DFT results

Mg₂GeS₄ (space group Pnma, #62); r²SCAN; distance to the next valence band: 0.00 eV
YbReN₃ (space group C2/c, #15); r²SCAN; distance to the next valence band: 0.00 eV
KSbTe₂S₆ (space group R3, #146); r²SCAN+rVV10; distance to the next valence band: 0.28 eV
C₇H₁₂N₂O₆ (space group P2₁, #4); r²SCAN+rVV10; distance to the next valence band: 0.00 eV